DFT results

r2SCAN gives the (001) surface of WCr2 (space group I4/mmm) (13.2 Å film) (remark: doubtful) a work function of 3.88 eV.
r2SCAN gives the (10-10) facet of hexagonal Y3IrAu2In3 (space group P-62m, no. 189) (film 13.2 angstroms in thickness) a work function of 3.44 eV.
PBEsol gives the (10-10) surface of Sc4Pd2CuIn (space group R-3m) (5.4 Å film) a work function of 3.49 eV.
Experiment gives the (110) surface of Fe (Im-3m) a work function of 5 eV (single crystal, (110) face). PBEsol predicts that the (110) facet of bcc Fe (space group Im-3m, no. 229) (film 9.9 angstroms in thickness) has a work function of 4.97 eV.
HSE06 gives the (010) facet of orthorhombic TiV2WN2 (space group Imm2, no. 44) (film 6.3 angstroms in thickness) a work function of 3.75 eV.
PBEsol gives the (100) facet of monoclinic Ni7In3 (space group C2/m, no. 12) (film 19.5 angstroms in thickness) a work function of 4.40 eV.
r2SCAN predicts that a (010) thin film of NbMo4 (approximately 9 Å thick, {110} in cubic notation) has a work function of 4.58 eV.
PBEsol predicts that the (110) surface of VWGeSi3 (space group P4mm) (11.3 Å film) has a work function of 4.28 eV.
HSE06 predicts that the (101) facet of tetragonal YIn6 (space group P4/nbm, no. 125) (film 7.7 angstroms in thickness) has a work function of 4.19 eV.
In experiments on Te (A8, P3121), the work function is 4.76 eV (photoelectric). HSE06 gives the (311) facet of cubic Te (space group Pm-3m, no. 221) (film 9.5 angstroms in thickness) a work function of 5.07 eV.
r2SCAN predicts that the (111) facet of cubic PdIn2 (space group Fm-3m, no. 225) (film 7.3 angstroms in thickness) (remark: doubtful) has a work function of 4.20 eV.
r2SCAN+SOC predicts that the (11-20) surface of Y5N (space group R-3m) (5.2 Å film) has a work function of 2.96 eV.
HISS gives an O dopant on a F site in a sheet of TiF (sublattice concentration 1/18) (remark: doubtful) a work function of 4.42 eV.
MVS predicts that the (100) facet of tetragonal TaCoNi (space group I4mm, no. 107) (film 4.7 angstroms in thickness) (remark: doubtful) has a work function of 4.34 eV.
r2SCAN predicts that the (100) surface of LuCuCoP2 (space group I-4m2) (5.6 Å film) has a work function of 4.33 eV.
r2SCAN+D4 gives the (101) facet of tetragonal ThAsS (space group P4/nmm, no. 129) (film 3.6 angstroms in thickness) a work function of 3.70 eV.
PBEsol predicts that a (10-10) film of MgLaPd2Ge2 (about 8 Å thick (on the ordered crystal's own axes), with Ag for the outermost Pd) has a work function of 4.40 eV.
PBEsol predicts that the (100) facet of monoclinic Ba2Cu4Zn5 (space group C2/m, no. 12) (film 15.3 angstroms in thickness) has a work function of 2.58 eV.
PBEsol predicts that the (100) facet of orthorhombic CaAg2Sn (space group Pmmn, no. 59) (film 12.2 angstroms in thickness) has a work function of 3.80 eV.
r2SCAN gives the (110) facet of tetragonal HfTiAuCu (space group P4mm, no. 99) (film 6.9 angstroms in thickness) a work function of 4.34 eV.
HSE12s predicts that a Sb dopant on a Te site (site 2 of 3) in a sheet of Hf2TaS3Te3 (sublattice concentration 1/9) has a work function of 4.76 eV.
r2SCAN predicts that the (100) facet of tetragonal Sc4FeRh3 (space group I4/mmm, no. 139) (film 4.5 angstroms in thickness) (remark: doubtful) has a work function of 3.43 eV.
HSE06 predicts that the (100) surface of PdNi4Cu4 (space group I4/mmm) (7.6 Å film) (remark: doubtful) has a work function of 4.04 eV.
LDA gives the (100) surface of Y3CBi (space group P4/mbm) (3.4 Å film) a work function of 2.96 eV.